DFT results

fluorinated (110) facet of rutile-phase TiO<sub>2</sub> bearing 5.2 terminally bonded and 5.2 bridge-bonded fluorine atoms per nm², etch step *TiF + *O + HF(g) + HF(g) → *TiF-F + *O-H + HF(g) (HF splitting its H-F bond over TiF and O, with a second HF as the proton's relay), 1.15 nm² supercell | transition-state theory on ωB97M-V//r2SCAN+rVV10 (remark: not checked against measurements; sensitive to the slab's thickness; the products lie above the transition state; the surface is metastable, as it has a lower form) | log10 of the rate constant of crossing the barrier in s⁻¹ (from the adsorbed state, 25 °C): -12.5 | log10 of the rate constant of crossing the barrier in s⁻¹ (from the adsorbed state, 250 °C): -2.6 | log10 of the rate constant of crossing the barrier in s⁻¹ (from the adsorbed state, 600 °C): 2.5
gas-phase dissociation Zn(SMe) → Zn + SMe | CCSD(T)//ωB97X-D3(BJ) (remark: not checked against measurements) | bond dissociation energy at 0 K: 0.96 eV
gas-phase electron-impact dissociative ionization e + HfOF<sub>2</sub> → HfF<sub>2</sub>⁺ + O + 2e | B2GP-PLYP-D3(BJ)//ωB97X-D3(BJ) (remark: not checked against measurements) | thermochemical threshold energy at 0 K: 14.60 eV
amorphous InGaZnO4 (cooled at 3 K/ps), O atom (bonded to 2 In and 2 Ga; to 2 In and 1 Ga without the defect; 2.84 Å from the defect) at interstitial H (charge -1; as a hydroxyl; nearest metals Ga at 2.4 Å, In at 2.5 Å, Zn at 2.6 Å, In at 2.6 Å and Ga at 3.5 Å) | HSE06 on r2SCAN geometries (remark: such values missed their lab check; a learned potential made the glass; metals trap two of the electrons, and in HSE06 such forms are almost never as stable as charge +1; includes a lasting rearrangement of the glass) | quadrupole coupling C_Q of ¹⁷O: 1.73 MHz